Computed values

1. W3Pb on amorphous SiO2: r2SCAN with HSE06 band edges (remark: a learned potential made the glass; doubtful) p-type Schottky barrier height 4.97 eV
2. amorphous SiO2/HfO2 interface modified by an oxide layer of 50 at.% Sc and 50 at.% Y on a cation basis: r²SCAN (remark: a learned potential made the glass) Vth shift -0.287 V, thickness gain 2.34 Å, (E − E_crystalline oxide) per cation 0.103 eV
3. BaY2F8 in C2/m: an optimally tuned hybrid (PBE-based) tuned short-range exact-exchange mixing parameter 42.9 %, spread Ω of the Wannier function used in the optimal tuning 0.76 Å²
4. delafossite PtCoO2(01-12) on orthorhombic ZnSb(010): r2SCAN+rVV10 (remark: this method failed a lab check: work of separation) work of separation W_sep 1.44 J/m2
5. In0.5625Al0.1875Ga0.25As0.625P0.375/In0.625Al0.125Ga0.25As on InP(001): HSE06+SOC conduction band offset (In0.625Al0.125Ga0.25As relative to In0.5625Al0.1875Ga0.25As0.625P0.375) -0.257 eV, valence band offset (In0.5625Al0.1875Ga0.25As0.625P0.375 relative to In0.625Al0.125Ga0.25As) -0.182 eV, calculated bandgap of In0.5625Al0.1875Ga0.25As0.625P0.375 1.17 eV, calculated bandgap of In0.625Al0.125Ga0.25As 0.730 eV
6. a-Si0.7Ba0.3O1.7 on GaN: r²SCAN (remark: a learned potential made the glass) gate insulator density ρ_ins 3.33 g/cm³, optical dielectric constant of the insulator 2.45
7. chalcopyrite AgGaTe2: an optimally tuned hybrid (PBE-based, with a spin-orbit correction) calculated band gap indirectness (E_dir − Eg) from the optimally tuned hybrid 0.00 eV
8. cubic LaRh2(110) on cubic TiC(100): r2SCAN+rVV10 work of separation W_sep 2.93 J/m2, minimum atom–atom distance between film and substrate 1.96 Å, work function difference (LaRh2 minus TiC) -0.698 eV
9. rhombohedral Sb(0001) on fcc Cu(100), lattice match 3: r2SCAN+rVV10 work of separation W_sep 1.37 J/m2, minimum atom–atom distance between film and substrate 2.48 Å, work function difference (Sb minus Cu) -0.392 eV
10. I-42d CdSiAs2(110) on R-3m RbSmSe2(10-11): r2SCAN+rVV10 with HSE06 band edges (remark: 4f levels left out) valence band offset (CdSiAs2 relative to RbSmSe2) 1.05 eV, conduction band offset (CdSiAs2 relative to RbSmSe2) -0.0115 eV
11. bilayer LiAuI4: r2SCAN+rVV10 (remark: this method failed a lab check: normal stiffness) out-of-plane interlayer force constant per unit area 43.5 GPa/nm
12. I4/mmm Sr2ZnN2(001) on Pm-3m SrTiO3(110), fit 2: r2SCAN+rVV10 with HSE06 band edges valence band offset (Sr2ZnN2 relative to SrTiO3) 2.80 eV, conduction band offset (Sr2ZnN2 relative to SrTiO3) 1.09 eV
13. R-3m Bi(0001) on Pn-3m SiC2N4(111): r2SCAN+rVV10 with HSE06 band edges (remark: this method failed a lab check: a barrier's change between two metals on one substrate) n-type Schottky barrier height 3.20 eV, p-type Schottky barrier height 2.36 eV
14. tetragonal KrF2(112)/tetragonal CuGaSe2(101) interface: r2SCAN+rVV10 with HSE06 band edges valence band offset (KrF2 relative to CuGaSe2) -2.23 eV, conduction band offset (KrF2 relative to CuGaSe2) 1.05 eV
15. orthorhombic YGe(111) on orthorhombic Ir3Si4(100): r2SCAN+rVV10 work of separation W_sep 2.37 J/m2, minimum atom–atom distance between film and substrate 2.49 Å, work function difference (YGe minus Ir3Si4) -1.05 eV
16. tetragonal MnPd(101) on orthorhombic Si2N2O(110): r2SCAN+rVV10 (remark: this method failed a lab check: work of separation) work of separation W_sep 1.93 J/m2